First-principles data

## ScHfAl2 (Cmmm)
DFT (r2SCAN) results
largest spin-wave velocity: 36 km s⁻¹

## Au4TiY (P4/mmm)
DFT (r2SCAN) results
largest spin-wave velocity: 9.4 km s⁻¹

## AsC2SbV4 (P-6m2)
DFT (r2SCAN) results
largest spin-wave velocity: 21 km s⁻¹

## BiMnIn2S6 (P21/m)
DFT (r2SCAN) results
largest spin-wave velocity: 14 km s⁻¹

## Ba3CoMn2O9 (C2/m)
DFT (r2SCAN) results
largest spin-wave velocity: 18 km s⁻¹

## C4CrTa2Y (Cmcm)
DFT (r2SCAN) results
largest spin-wave velocity: 89 km s⁻¹

## Ga4V2Zr (I4/mmm)
DFT (r2SCAN) results
remark: The state that began with all its spins parallel has lost its moments, and lies 106 meV per spin above this order in r2SCAN, which is far less than parallel spins do in the model. So its spins don't follow the model, and none of these values can be relied on
largest spin-wave velocity: 290 km s⁻¹

## TiV2MoO6 (R3)
DFT (r2SCAN) results
largest spin-wave velocity: 7.3 km s⁻¹

## CoIrCuGe (F-43m)
DFT (r2SCAN) results
largest spin-wave velocity: 110 km s⁻¹

## FeInTi2 (P4/mmm)
DFT (r2SCAN) results
remark: With all its spins parallel, the crystal lies 20 meV per spin above this order in r2SCAN, which is far more than in the model. So its spins don't follow the model, and none of these values can be relied on
largest spin-wave velocity: 20 km s⁻¹

## MoRuTi6 (I4/mmm)
DFT (r2SCAN) results
remark: The state that began with all its spins parallel has lost its moments, and lies 39 meV per spin above this order in r2SCAN, which is far less than parallel spins do in the model. So its spins don't follow the model, and none of these values can be relied on
largest spin-wave velocity: 56 km s⁻¹

## Pt2VGe (Pmma)
DFT (r2SCAN) results
largest spin-wave velocity: 120 km s⁻¹

## BaSr2RuO5 (Immm)
DFT (r2SCAN) results
largest spin-wave velocity: 5.5 km s⁻¹

## AgNiSe2 (R-3m)
DFT (r2SCAN) results
largest spin-wave velocity: 45 km s⁻¹